Computed values

harmonic transition-state theory on r²SCAN+rVV10//rev-vdW-DF2 predicts that c-[C(CHC)CCCHCHCH]* + O* → c-[C(CC)CCCHCHCH]* + OH* on Mo(321) (remark: the same calculation in rev-vdW-DF2 missed its lab check on barriers) has a base-10 logarithm of the per-site forward rate constant in s⁻¹ at 200 °C and unit coverages of -6.3, a base-10 logarithm of the per-site forward rate constant in s⁻¹ at 300 °C and unit coverages of -2.8, a base-10 logarithm of the per-site forward rate constant in s⁻¹ at 400 °C and unit coverages of -0.4 and a log10 of the reverse rate constant in s⁻¹ at 300 °C, per site at unit coverages of 1.9.
harmonic transition-state theory on r²SCAN+rVV10//rev-vdW-DF2 predicts that Me-amd* + CH3OH* → HMe-amd* + CH3O* on the Rh(111) surface (HMe-amd: N,N'-dimethylacetamidine, Me-amd: N,N'-dimethylacetamidinate) (remark: the same calculation in rev-vdW-DF2 missed its lab check on barriers; the slab's lower magnetic state isn't used) has a base-10 logarithm of the per-site forward rate constant in s⁻¹ at 200 °C and unit coverages of 10.3, a base-10 logarithm of the per-site forward rate constant in s⁻¹ at 300 °C and unit coverages of 10.3, a base-10 logarithm of the per-site forward rate constant in s⁻¹ at 400 °C and unit coverages of 10.3 and a log10 of the reverse rate constant in s⁻¹ at 300 °C, per site at unit coverages of 10.9.